MnNiN (P2/m) (1 + 1 superlattice) was studied in PBEsol, where its mean distance from Mn to its 3 nearest neighbours equals 1.869 Å and its mean distance from Ni to its 3 nearest neighbours equals 1.945 Å.